Simulation summary

SiO2(101) (α-cristobalite, 4.9 single silanols/nm²), band of the Si-O stretch of O bonded to Al and Si (mixed with the Al-O stretch of O bonded to Al and Si; one mode per cell) at the reacting site before the step Al-O-H* + Hf(NMe2)4 → Al-O-Hf(NMe2)3* + HNMe2 (earlier: AlMe3 monomer binds at O-H and loses Me as CH4, then H2O replaces the grafted group's Me with OH, releasing CH4 (twice)), simulation cell of 1.6 nm² | r²SCAN+rVV10 (remark: such values missed their lab check in r2SCAN+rVV10) | harm. freq.: 1114 cm^-1 | harmonic wavenumber with deuterium substituted for hydrogen: 1121 cm^-1